With r2SCAN+rVV10, we obtain for bare GaAs(110) following chlorine adsorption, 8.9 × 10¹⁴ cm⁻² Cl added (simulation cell with a 1.35 nm² cross-section parallel to the surface) (remark: a rebuilt layer, which a real surface needn't reach; this method missed its lab check on level shifts) a valence band maximum of the slab relative to vacuum of -6.17 eV and a conduction band minimum of the slab relative to vacuum of -4.82 eV.

Calculations on a Ga atom (with a share of the trapped electrons; neighbours O at 1.91, 1.91 and 1.92 Å; nearest metal Zn at 2.44 Å; 2.84 Å from the defect) at interstitial H (charge -1; as a hydroxyl; nearest metals Zn at 2.3 Å, Ga at 2.5 Å, In at 2.5 Å, Zn at 2.7 Å and Ga at 2.8 Å) in a-InGaZnO (In:Ga:Zn = 4:1:1) with LAK on r2SCAN geometries (remark: such values missed their lab check; a learned potential made the glass; it may ionize in a larger cell; metals trap two of the electrons, and in HSE06 such forms are almost never as stable as charge +1; the sign means little, as η is near 1) yield a ⁷¹Ga quadrupole coupling constant (C_Q) of -22.6 MHz and a quadrupolar asymmetry of 0.96.

Calculations on an isolated neutral Cu–Ba atom pair (energies in the center-of-mass system, classical scattering by the repulsive branch of the lowest state identified) with scalar-relativistic MP2 (remark: not checked against measurements; less sure, as one determinant describes the pair poorly) yield a MTCS at 100 eV of 4.39 Å², a MTCS at 300 eV of 2.81 Å², a MTCS at 1000 eV of 1.60 Å² and a MTCS at 3000 eV of 0.847 Å².

With HSE06 (partly with r2SCAN force constants) + T-matrix and Boltzmann transport, we obtain for a Zn substitutional on Ga in wurtzite GaN in P63mc, No. 186 (charge state -1, free-carrier scattering neglected, defect concentration 1 × 10²⁰ cm⁻³, T = 300 K, RTA) (remark: the same calculation in r2SCAN missed its lab check on dopants that give free carriers; the defect's scattering is probably a little low) an upper cutoff frequency for 50% of the cumulative phonon thermal conductivity of 2.7 THz and a MFP at the 50% point of the phonon thermal conductivity accumulation function of 630 nm.

Calculations on the C interstitial in α-quartz SiO2 (charge -1, spin 1/2, about C1 symmetry, nucleus: Si with 5 O at 1.64 to 1.84 Å, 3.01 Å from the atom with the most spin) with PBEsol on HSE06 geometries yield a spin-up minus spin-down electron count in the atom's Voronoi cell of 0.015 electrons.

With scalar-relativistic Hartree-Fock, we obtain for an isolated neutral V–Mn atom pair (lowest state found, head-on (180° c.m. scattering), c.m. energies) (remark: not checked against measurements) a minimum approach distance at an energy of 10 eV of 1.498 angstrom, a minimum approach distance at an energy of 30 eV of 1.157 angstrom, a minimum approach distance at an energy of 100 eV of 0.888 angstrom, a minimum approach distance at an energy of 300 eV of 0.690 angstrom, a minimum approach distance at an energy of 1000 eV of 0.508 angstrom and a minimum approach distance at an energy of 3000 eV of 0.3417 angstrom.

Calculations on CH3C(CH)NC(CH3)N/NiAl(110) with mixed Al/Ni termination with rev-vdW-DF2 (remark: this method missed its lab check) yield a formation energy w.r.t. CH4(g) + NH3(g) + H2(g) of 5.08 eV.

With r2SCAN+rVV10, we obtain for Ti3/4H-SiC(0001):H (one H on each top-layer Si) (lowest-energy motif found, surface reactions not excluded) (remark: this method missed its lab check; it reacts with the surface, and a lower structure may well be missing) an average adatom–adatom binding energy per atom of the cluster, isolated-adatom reference (positive = attractive) of 2.35 eV, a formation energy per atom with respect to bulk metal of 1.22 eV and an E_bind per atom, free-atom reference (positive = stable) of 3.66 eV.